formula	space group	system	theory	remark	result
Pb3Sn2CdTe6	C2/m	-	MACE-MPA-0 (machine-learned potential)	without LO-TO splitting	top optical phonon 107 cm-1
ordered Zr2.5Ti0.5Sn	I4/mmm	applied [001]–[110] shear of +4.5%	DFT-HSE06	-	theoretical band gap 0.00 eV
SrO3	Aea2	at 5 GPa	DFT-PBEsol	-	theoretical band gap 2.32 eV
AuPd2Sn2Sb	R-3m	-	rMS-RPBEl	-	energy of formation -0.27 eV/atom
CsBaIrH6	F-43m	-	DFT-HSE06	doubtful: it includes the strain energy of another functional's geometry	energy of formation -0.58 eV/atom
NbVCu2Ge4	P4mm	-	PET-OMAD-S (machine-learned potential)	-	elastic constant C44 83.76 GPa; Poisson's ratio (Hill average) 0.277; longitudinal speed of sound in a polycrystal 5.412 km/s; transverse speed of sound in a polycrystal 3.004 km/s; elastic Debye temperature 410.5 K
BeAl2Te3Se	P1	-	DFT-r2SCAN	-	static permittivity 9.0
BaRhGe3	I4mm	-	MS-B86bl	-	energy of formation -0.61 eV/atom
TaNiP	P63/mmc	with the lattice vectors of HfNiP	SCAN	-	density of states within about 0.2 eV of the Fermi level 0.293 states/eV per atom; largest spin moment on one atom 0.000 μB
Mg4IrCu	I422	at 2.5 GPa	DFT-r2SCAN	without LO-TO splitting	top optical phonon 315 cm-1
Au5Al	Cmmm	-	DFT-PBEsol	-	density of states within about 0.2 eV of the Fermi level 0.303 states/eV per atom
CaMg5Se6	C2/m	+0.5% biaxial strain in the (100) plane	DFT-PBEsol	without LO-TO splitting	top optical phonon 312 cm-1
RbCeS2	R-3m	-	BEEF-vdW	-	largest spin moment on one atom 0.994 μB
Cu2InGaSe4	I-4	-	DFT-HSE06	-	theoretical band gap 1.14 eV
Ta3W2Mo	P4/mmm	-	DFT-PBEsol	without LO-TO splitting	top optical phonon 230 cm-1
ScCuPb	F-43m	with the lattice vectors of ScAuPb	TM	-	density of states within about 0.2 eV of the Fermi level 0.208 states/eV per atom; mean Fermi velocity 4.009 10⁵ m/s
Rb2PBr5	I4mm	-	PBEsol+D3(BJ)	-	energy of formation -1.33 eV/atom
gold difluoride	Cmce	uniaxial strain ε = -1% along [001]	rVV10	-	lowest optical phonon at the zone centre (negative if imaginary) 59.81 cm⁻¹
ordered YFe2Si1.5Ge0.5	Amm2	-1.2% (001) biaxial strain	DFT-HSE06	-	theoretical band gap 0.00 eV
Li2YO6I	R-3	12 GPa	DFT-HSE06	-	theoretical smallest direct gap 5.535 eV
TiAg3	P63/mmc	-2% (0001) biaxial strain	DFT-PBEsol	-	lowest optical phonon at the zone centre (negative if imaginary) 77.91 cm⁻¹
AgAlSeTe	I212121	-	DD-r2SCANH	-	theoretical band gap 2.42 eV
Au4Ag3	I4/mmm	-	EAM (force field)	-	shear modulus (Hill average) 30.89 GPa; Young's modulus (Hill average) 85.60 GPa; elastic constant C11 181.1 GPa; elastic constant C12 85.08 GPa; elastic constant C13 112.1 GPa; elastic constant C33 141.8 GPa
In2GeTe4	C2/m	-	MACE-MPA-0 (machine-learned potential)	-	bulk modulus 31 GPa